formula  space group  system  functional  remark  result
the reaction Ta(NH3)Br* → TaBr* + NH3* on N-terminated ε-TaN(10-11)  -  -  r2SCAN+rVV10//rev-vdW-DF2  this method puts whole depositions too far uphill  reaction energy (each species adsorbed separately) -0.38 eV
clean W(110)  -  reaction [C5H7O2]* + HfCp2Cl2 → Cl* + [C5H7O2]Hf(C5H5)2Cl* (HfCp2Cl2 = dichlorobis(cyclopentadienyl)hafnium) at a full inhibitor layer of acetylacetone (enol) (bound by Hacac → C5H7O2* + ½ H2; 2.7 per nm²), 1.48 nm² cell, gas at 10 Pa  transition-state theory on optB88-vdW//r2SCAN+rVV10  not checked against measurements; an unconfirmed saddle; with estimated vibrations  log10 of the net rate per site in s⁻¹, ignoring competing reactions (150 °C) -19.2; log10 of the net rate per site in s⁻¹, ignoring competing reactions (250 °C) -15.9; log10 of the net rate per site in s⁻¹, ignoring competing reactions (350 °C) -14.5
SrNi2Al9  P6/mmm  r2SCAN structure  HSE06  -  product ρλ of resistivity and mean free path (constant mean free path, along a) 22.4 ×10⁻¹⁶ Ω m²; product ρλ of resistivity and mean free path (constant mean free path, along c) 16.0 ×10⁻¹⁶ Ω m²; product ρλ of resistivity and mean free path (constant mean free path, from the conductivity's mean over directions) 19.7 ×10⁻¹⁶ Ω m²
α-quartz SiO2  -  Si-site As  HSE06  a further charge may be stable; this method missed its lab check  highest stable charge 1 e; lowest stable charge -1 e
Nb adatom on Al/Nb-terminated D022 Al3Nb(112)  -  ideal cut  r²SCAN  not checked against measurements; its lowest form is Nb on Al's site plus Al adatom; a lower path may exist; uses lower magnetic states in which it wasn't relaxed  Vineyard attempt frequency (along [11-1]) 5.6 THz; magnitude of the saddle's imaginary frequency (along [11-1]) 1.8 THz
Mo  Im-3m  freestanding 4.01 nm thick membrane with (110) surface orientation, made, 18 atomic layers  PBEsol on rescaled r2SCAN geometries  not checked against measurements  excess energy over the bulk crystal (0 K) 0.151 eV/atom; excess energy per nominal surface area (0 K) 3.15 J/m²
monoclinic HfO2  P21/c  Sr–H defect pair (Sr_Hf–H_i), net spin 1 μB at charge -2 and 0 μB at charge -3  HSE06  one charge is never the lowest (negative U); the pair isn't bound at some charges; such values missed their lab check  relaxation energy (charge -2, from the geometry of charge -3) 1.62 eV; relaxation energy (charge -3, from the geometry of charge -2) 2.27 eV
first transition state in the aqueous cleavage of the Hf-N bond of Hf(OH)3-NH2 (a cluster model of the oxidised surface of a nitride of Hf) by HF with H3O⁺  -  3 further explicit waters, etchant at 1 mol/L, its parts already together, a path on which the metal first binds the new group; at this point: Hf-F forms  B3LYP-D4/C-PCM  -  Hf-N distance (bond to the leaving group) 2.330 Å; magnitude of the imaginary frequency 129 cm-1; Hf-F distance (forming bond) 2.954 Å; angle between the forming bond and the bond to the leaving group 128 degrees
hydrogenated amorphous silicon carbonitride (a-SiCN:H, 39 at.% H, Si36N22C28H54 cell)  -  reaction Si-H + H2S → Si-SH + H2 of one molecule with one Si-H bond, at one 1.5 Å bond picked for a low transition state, with the attacked Si bonded to 2 H, 1 N and 1 C, and the leaving H to 1 Si  r2SCAN+rVV10  this method missed its lab check on reaction energies; the glass is a bond-switching model  reaction energy (from the free gas and the empty glass, with the by-product removed to the gas, negative if favourable) -0.60 eV
reactant complex (RC) for the abstraction MoO2Br2(g) + CH3(g) → MoO2Br(g) + CH3Br(g)  -  doublet  PBE0-D3(BJ)//ωB97X-D3(BJ)  not checked against measurements  enthalpy at 298 K relative to the separated reactants -8.2 kJ/mol
three-Ga-backed As dangling-bond trap near the HfO2-on-GaAs(110) interface  -  1.3 Å into the GaAs from interface 1, the upper (110) face of GaAs against HfO2, total charge 0, reaction: As• + H2 → As-H + H  r2SCAN+rVV10  one path at one site in one model; the released atom ends up bonded, not free; an end point may not be fully relaxed; not checked against measurements  reverse barrier 0.01 eV
zinc-blende InAs  F-43m  As-site Cl  HSE06 + a hydrogenic model with r2SCAN's band mass  spin-orbit coupling matters here, and is left out; this method missed its lab check  transition level above valence band (+2/+1) 0.41 eV; transition level below conduction band (+2/+1) 0.01 eV; transition level above valence band (+1/0) 0.43 eV; transition level below conduction band (+1/0) 0.00 eV
interstitial H atom in the vicinity of the a-HfO2/a-InGaZnO4 interface  -  1.8 Å into the amorphous HfO2 from interface 1, bonded to 1 O at charge +1, bonded to 1 In + 1 Zn at charge -1  HSE06  one site in one model  net spin moment (charge state +1) 0.00 μB; length of the H atom's shortest bond, to O (charge state +1) 0.966 Å; intrinsic atomic orbital (IAO) charge of the H atom (charge state +1) 0.40 e
Ag–Lu pair (neutral atoms, isolated)  -  lowest electronic state found, classical scattering by the repulsive part of the potential, by centre-of-mass energy  scalar-relativistic PBE0  not checked against measurements  momentum-transfer cross section (at 100 eV) 5.00 Å²; momentum-transfer cross section (at 300 eV) 3.27 Å²; momentum-transfer cross section (at 1000 eV) 1.93 Å²; momentum-transfer cross section (at 3000 eV) 1.10 Å²
low-density amorphous structure of InGaZnO4 at 5.53 grams per cubic centimetre  -  O atom (bonded to 2 In and 1 Zn; 3.07 Å from the defect) at an O vacancy (charge 0; the missing O was bonded to 3 In and 1 Ga; nearest metals In at 1.7 Å, Ga at 1.8 Å, In at 2.4 Å, In at 2.6 Å and Zn at 3.3 Å)  r²SCAN  such values missed their lab check; a learned potential made the glass  quadrupole coupling C_Q of ¹⁷O 4.45 MHz; field-gradient asymmetry η 0.39
amorphous Al2O3 film surface with an areal OH density of 7.2/nm²  -  reaction [C2H5S]* + Mo(CO)6 → [C2H5S]Mo(CO)5* + CO at a full inhibitor layer of ethanethiol (bound by EtSH + OH* → C2H5S* + H2O; 4.5 per nm²), less one molecule per cell,, 1.11 nm² cell, gas at 10 Pa  transition-state theory on rev-vdW-DF2//r2SCAN+rVV10  not checked against measurements; one patch of a glass that a learned potential made; the slab has a lower form; with estimated vibrations  log10 of the net rate per site in s⁻¹, ignoring competing reactions (150 °C) -9.8; log10 of the net rate per site in s⁻¹, ignoring competing reactions (250 °C) -7.9; log10 of the net rate per site in s⁻¹, ignoring competing reactions (350 °C) -6.6
F-doped silicon oxide (SiOF) with 7 at.% F (amorphous Si36F8O68 model)  -  one HF molecule, at one cell's bottleneck, in a ring of 8 Si and 8 O atoms, centred 2.23 Å from the nearest atom of the undisturbed glass, closest contact H to O 1.76 Å  PBE0-D3(BJ) on r2SCAN+rVV10 geometries  not checked against measurements; the glass is a bond-switching model  barrier to permeation (highest point of the easiest path through the glass, relative to the free gas) 0.00 eV; barrier to diffusion (highest point of the easiest path through the glass, relative to the lowest site) 0.36 eV
monoclinic (P21/c) Hf0.5Zr0.5O2 with La on 6.25% of the cation sites and compensating vacancies on 1.56% of the O sites  -  clamped to the polar phase's (001) plane at -1% biaxial strain, in its own lowest orientation, one quasi-random Hf15Zr15La2O63 cell  HSE06 on r2SCAN+rVV10 geometries  not checked against measurements  highest filled level relative to the polar Pca21 film's (aligned at the anions) -0.03 eV; lowest empty level relative to the polar Pca21 film's (aligned at the anions) 0.00 eV
CrB-type WB  -  (111) top surface, current in that plane and perpendicular to [10-1], single crystal with fully diffuse surfaces  r2SCAN + a Boltzmann size-effect model  not checked against measurements; its bulk resistivity comes from a calculation that missed its lab check  thin-film resistivity at 295 K (5 nm thick) 19.5 μΩ cm; thin-film resistivity at 295 K (10 nm thick) 16.0 μΩ cm; thin-film resistivity at 295 K (20 nm thick) 14.1 μΩ cm
GaN (wurtzite), Sc content 4.17% of cation sites  -  stress-free, one quasi-random Ga46Sc2N48 cell  r2SCAN+rVV10  not checked against measurements  longitudinal sound speed along c at open circuit 8.03 km/s
clean Cu(111)  -  reaction RuO4 → RuO3* + O* at a full inhibitor layer of hexafluoroacetylacetone (enol) (bound by Hhfac → C5HO2F6* + ½ H2; 2.7 per nm²), less one molecule per cell,, 1.48 nm² cell  r2SCAN+rVV10  an unconfirmed saddle; the inhibitors move aside, over an unknown barrier  reacting Ru-O distance at the transition state 2.27 Å; reacting Ru-Cu distance at the transition state 2.44 Å; reacting O-Cu distance at the transition state 1.95 Å
Br2 adsorbed on the bare (0001) facet of Co  -  coverage 1.19 per nm², reacted: split into 2 × Br (on Co), 1 Br-Br bond opened  vdW-DF2  -  shortest bond from adsorbate Br to surface Co 2.60 Å
diamond (C)  -  Be_i migration, path: the lowest for long-range travel, charge +2  PBEsol  the same calculation in r2SCAN missed its lab check  migration volume (positive if pressure raises the barrier) 1.3 Å³; slope of the migration barrier with tensile biaxial strain in the (001) plane -63 meV/%; slope of the migration barrier with tensile strain under uniaxial stress along [110] (minimum over orientations) -72 meV/%; slope of the migration barrier with tensile strain under uniaxial stress along [110] (maximum over orientations) 10 meV/%
MFM capacitor at 0 V (ferroelectric: tetragonal P4mm PbTiO3 (001), both electrodes: Pt (001))  -  17 cation planes thick, ending in TiO2, fcc Pt strained to fit the film, abrupt single-domain model, with Nb in place of all the outermost cations at its top interface, at the bottom electrode  r2SCAN+rVV10  this method missed its lab check; includes any change in the interface's bonding  change in the electron barrier on polarization switching (pointing away from the electrode minus toward it) 0.34 eV; change in the electron barrier on polarization switching (pointing away from the electrode minus toward it, scaled to a thick film) 0.34 eV; effective screening length 0.016 Å
Pca2_1 Hf0.5Zr0.5O2:(Y,Gd) with 6.25% Y and 6.25% Gd on the cation sublattice and 3.12% charge-compensating V_O on the O sublattice  -  stress-free, one quasi-random Hf14Zr14Y2Gd2O62 cell, single domain, axis 1 the long one and 3 along the polarization as counted from fluorite  r2SCAN+rVV10  not checked against measurements  elastic constant C11 334 GPa; elastic constant C22 376 GPa; elastic constant C33 380 GPa; elastic constant C23 132 GPa; elastic constant C13 116 GPa; elastic constant C12 147 GPa
wurtzite GaN  -  Ga-site Na, charge -2, no free-carrier scattering, averaged over directions  HSE06 (partly with r2SCAN force constants) + T-matrix and Boltzmann transport  the same calculation in r2SCAN missed its lab check on dopants that give free carriers; the defect's scattering is probably a little low  threshold defect concentration (lowering the lattice thermal conductivity at 300 K by 10%) 1.1e+19 cm⁻³; threshold defect concentration (lowering the lattice thermal conductivity at 300 K by 50%) 1.4e+20 cm⁻³
gas-phase reaction SnCl3(NHEt) → SnCl3(NH2) + C2H4  -  -  CCSD(T)//PBE0-D3(BJ)  not checked against measurements  activation enthalpy at 298 K (one step) 277.5 kJ/mol
subsurface F_i beneath Ni/Si-terminated NiSi(111)  -  axes b < a < c, the most weakly bound atom of an adsorbed layer of 10.4 F atoms/nm² (8 per cell), with the others left on the surface, most stable site 2.15 to 4.3 Å deep  rev-vdW-DF2  a host atom moved far off its site  vibrational frequency of F in the fixed host (lowest of three modes) 170 cm⁻¹; vibrational frequency of F in the fixed host (middle of three modes) 247 cm⁻¹; vibrational frequency of F in the fixed host (highest of three modes) 364 cm⁻¹
H-covered Si(001)-2×1  -  reaction GaCH3(g) + H* → GaH(CH3)* (insertion in a surface bond) at a surface Si atom, 2.36 nm² cell  r2SCAN+rVV10  not checked against measurements  adsorption energy before reaction (negative if bound) -0.68 eV; reaction energy (from the separated reactants to the product) -1.32 eV
Cu interstitial in a-GeS2  -  charge +1, Fermi level at mid-gap, mean over cells' lowest sites  r²SCAN  not checked against measurements; a learned potential made the glass; the guest binds to a flaw of the glass in some cells  solution energy (against bulk Cu) 0.18 eV; solution energy (against a free Cu atom) -3.72 eV
*Mo(NH3)Br4 → *MoBr4 + *NH3 on β-Mo2N(001) (Mo/N-terminated)  -  -  r2SCAN+rVV10//rev-vdW-DF2  the same calculation in rev-vdW-DF2 missed its lab check; may include the slab's own magnetism; no saddle was found on the path  energy of the proposed path's top above the adsorbed reactant 1.25 eV
isolated Al adatom on tetragonal D0_22 Al3Ta(101) with Al termination  -  ideal cut, lowest-energy termination  r²SCAN  not checked against measurements; this ideal face wouldn't be stable in equilibrium  effective formation energy (against the bulk, stoichiometric crystal at 300 °C) -0.47 eV